Calculated properties

CuPt-ordered GaP<sub>0.5</sub>As<sub>0.5</sub>, uniaxial strain ∥ [11-20]: +2%, transverse dimensions constant / PBE0@PBE / calculated smallest direct gap 1.901 eV [expt.: GaP0.5As0.5 (alloy, F-43m): smallest direct gap 2.04 eV (polycrystal, 1e+17 carriers per cm³, 300 K, electroreflectance)]
ordered Sc<sub>0.5</sub>Al<sub>0.5</sub>N (P4/mmm, no. 123) / rSCAN (remark: without LO-TO splitting) / highest optical phonon frequency at Γ 655 cm^-1
ordered Sr<sub>0.5</sub>Ba<sub>0.5</sub>PbS<sub>3</sub> (I-42m, no. 121), external pressure of 2 GPa / r²SCAN / calculated bandgap 0.00 eV
Ag<sub>3</sub>In<sub>3</sub>GaSb (Pm, no. 6) / PET-MAD-S 1.6 (machine-learned potential) / lowest zone-centre optic mode frequency (negative when imaginary) 34.17 cm^-1
ZnCd3Se4 (I-42m), -0.8% uniaxial strain along [110] / PBE+D3(BJ) / mean atomic volume 23.4 A^3/atom
InAl3B2N6 (P3m1) / rev-vdW-DF2 / mean atomic volume 9.8 A^3/atom
ordered ZnSe<sub>0.5</sub>Te<sub>0.5</sub> (Cm, no. 8) / HSE (remark: doubtful: it includes the strain energy of another functional's geometry) / ΔE vs. P3m1 order -5.185 meV atom⁻¹
Zr<sub>6</sub>AlSb (C2/m, no. 12), -2% isotropic strain within the (001) plane / GGA-PBE / electronic DOS in a window of about ±0.2 eV centered on the Fermi energy 1.123 states/eV per atom
LiScSTe (Pmm2, no. 25), -3% (001) biaxial strain, out-of-plane dimension fixed / PET-OMat-S (machine-learned potential) / lowest zone-centre optic mode frequency (negative when imaginary) 86.70 cm^-1
hexagonal LaH<sub>3</sub>O<sub>3</sub> (P6<sub>3</sub>/m, no. 176) / r²SCAN / electron band mass 0.61 m_e
Pb<sub>2</sub>NCl (P-4m2, no. 115) / GGA-PBEsol (remark: without LO-TO splitting) / highest optical phonon frequency at Γ 387 cm^-1
PbZrO3 (Amm2) / HSE06@PBE / calculated bandgap 3.67 eV
InGa2Al3N6 (Cm), +0.5% uniaxial strain along [001] / GGA-PBEsol / directionally averaged hole effective mass (harmonic mean) 0.688 m_e / elastic strain energy 0.261 meV atom⁻¹ / uniaxial stress σ (positive in tension) 1.566 GPa
BiCuSeO (P4/nmm, no. 129), -3% (110) biaxial strain, out-of-plane dimension fixed / r²SCAN / calculated smallest direct gap 1.087 eV
Mg<sub>3</sub>FeSi<sub>2</sub>O<sub>8</sub> (Pmc2<sub>1</sub>, no. 26) / PBEsol0 / maximum atom-resolved spin moment 3.690 Bohr magnetons
MgZnSn4O10 (Amm2) / SevenNet-0 (machine-learned potential) / bulk modulus B<sub>0</sub> 133 GPa